First-principles data

OFR2 run on orthorhombic Ag₃BiSe₄ (space group Pmn2₁), arsenic atom occupying a selenium lattice site (AsSe) (site 1 of 3), 1 in 16 (remark: doubtful: it includes the strain energy of another functional's geometry) finished: substitutional energy = 0.76 eV
r²SCAN run on rhombohedral CoCu₂Al₄ (space group R3̄m), (112̄0) slab, 4.1 Å film (remark: doubtful) finished: DOS near EF (about ±0.2 eV) = 0.411 states/eV per atom
HSE run on Sc4PdNi3 (space group R-3m), Au substituting for Pd, 1 in 4 finished: substitutional energy = 0.51 eV
r²SCAN run on Sn2Ge7C3 (space group Cm) finished: DOS near EF (about ±0.4 eV) = 0.055 states/eV per atom
PBEsol+SOC run on orthorhombic Fe₃Ir (space group Pmmn), (100) slab, 4.0 Å film finished: magnetization M = 1.84 μ_B/atom
WC run on tetragonal NiTa₂O₆ (space group P4₂/mnm), (001) slab, 18.0 Å film finished: EA = 5.95 eV
r²SCAN run on trigonal Hf₂NbC₃ (space group P3̄m1), (101̄0) slab, 8.4 Å film finished: surface energy = 3.69 J/m2
HSE run on CsIn5S8 (space group C2/m) finished: calculated largest energy gap near the Fermi level = 2.316 eV, calculated ε(lowest unoccupied) − ε(highest occupied) = 2.316 eV